Formula  System  Method  Remark  Result
hydroxyl-terminated beta-Ga<sub>2</sub>O<sub>3</sub> (010) surface carrying 5.8 OH/nm² at terminal sites and 5.8 OH/nm² at bridging sites  surface O atom (bonded to 2 Ga, and to Al of the adsorbate; 1.8 Å below the adsorbate-free surface's top heavy atom) beside the adsorbed product of the step O-H* + AlMe2(OiPr) → O-AlMe(OiPr)* + CH4, coverage 0.73 × 10¹⁴ cm⁻²  r2SCAN ΔSCF on r2SCAN+rVV10 geometries  its lab check passed, but had no case like this; the product may have lower forms  O 1s core-level binding energy (CLBE, from the surface's pre-adsorption vacuum level, aligned to one measured peak) 535.67 eV; O 1s chemical shift referenced to the substrate's own O 1s line -0.07 eV; initial-state O 1s chemical shift referenced to the substrate signal -0.45 eV; final-state contribution to the O 1s core-level shift relative to the substrate peak 0.38 eV
amorphous In-Ga-Zn-O (In:Ga:Zn = 2:1:3)  O atom (neighbours Zn at 1.86 Å (which has 4 O), Zn at 1.90 Å (4 O), In at 2.09 Å (5 O)), sample 3, generated by quenching, no defect introduced, smeared by 1 eV, energy axis anchored to the peak position measured for ZnO  r2SCAN with a full core hole  such values missed their lab check; a learned potential made the glass  O K-edge absorption onset at a cross section of 0.25 Mb 531.66 eV; E<sub>centroid</sub> (O K-edge XAS, 528–548 eV) 538.41 eV; O K-edge XANES peak energy (peak 1 of 3) 534.7 eV; E<sub>peak</sub> (O K-edge XAS, 2nd of 3 peaks) 538.0 eV; O K-edge absorption peak energy (3rd of 3 peaks) 544.1 eV